* Hf3SiO8 [I-42m, tetragonal]: DFT (r2SCAN) density 9.065 g/cm^3, ⟨dNN⟩ 1.879 Å, cell length a 4.934 Å, lattice parameter c 10.41 Å, mean nearest-neighbour (NN) distance of hafnium for a coordination number of 4 2.058 Å